r2SCAN gives tantalum-site titanium (Ti_{Ta}) in TaSi2 (P6222) (remark: not checked against measurements) a solution energy of Ti relative to bulk Ti and bulk Ta of -0.36 eV.

PBEsol on r²SCAN geometries predicts that aluminum-site gold (Au_{Al}) in TiAl3 (I4/mmm) (most favorable crystallographically distinct site) (remark: not checked against measurements) has a solution energy of Au relative to bulk Au and bulk Al of 0.01 eV.

optB86b-vdW on r²SCAN geometries gives an interstitial silicon atom (Si_{i}) in Ta (P42/mnm) (remark: not checked against measurements) an impurity formation energy of Si with μ_Si = E_bulk(Si) of 1.13 eV.

PBE0-D3(BJ) on r²SCAN+rVV10 geometries gives one He atom in amorphous InGaZnO4 (at one cell's lowest site, centred 1.87 Å from the nearest atom of the undisturbed glass, closest contact He to O 2.38 Å) (remark: not checked against measurements; a learned potential made the glass; bonds of the glass change) a solution energy E_sol (gas-phase reference, negative = bound) of 0.44 eV.